First-principles data

Crystal	Symmetry	Functional	Remark	Result
Hf1 S1 Se3 Sn1	No. 8	r2SCAN+D3(BJ)	doubtful	m$_{e}$* 0.51 m_e
AlB2-type ZrB2	P6/mmm	PBEsol	-	ρλ along the c-axis 24.87 10⁻¹⁶ Ω m²